Simulation summary

With DD-PBE0, we obtain for an O vacancy holding one H in amorphous InGaZnO4 of low density (5.53 g/cm³) (Fermi level at the conduction band minimum, against ½O2 and ½H2) (remark: a learned potential made the glass; not checked against measurements) a standard deviation of the site-dependent formation energy for the charge state q = +1 of 0.40 eV.